bare Pd(111), surface Pd atom (bonded to 9 Pd, and to 2 C of the adsorbate; 0.4 Å above the adsorbate-free surface's top heavy atom) beside reacted Mo(CO)6 (split into C5MoO5 (on Pd) and CO (on Pd)), coverage 0.95 per nm² / r²SCAN ΔSCF on r²SCAN+rVV10 geometries (remark: its lab check passed, but had no case like this; other products may be lower) / Pd 3d5/2 binding energy (referenced to the Fermi level, calibrated to one measured line) 335.66 eV / Pd 3d5/2 binding energy shift relative to the substrate peak 0.58 eV / initial-state term of ΔE_B(Pd 3d5/2) relative to the substrate line 0.05 eV / ΔBE_final(Pd 3d5/2) vs. substrate peak 0.53 eV